Computed values

At the r2SCAN level, ScNb2Co9 (R-3m) shows a saturation magnetisation μ_0M_s of 1.07 T and a spin polarization P at the Fermi energy of -43 %.
According to r2SCAN+U, Rb2AgPuCl6 (I4/m) has a saturation magnetisation μ_0M_s of 0.19 T.
At the r2SCAN level, HfAg2 (I4/mmm) shows a saturation magnetisation μ_0M_s of 0.075 T and a spin polarization P at the Fermi energy of 4 %.
At the r2SCAN level, Y3MgAg (Cmcm) shows a saturation magnetisation μ_0M_s of 0.12 T and a spin polarization P at the Fermi energy of 12 %.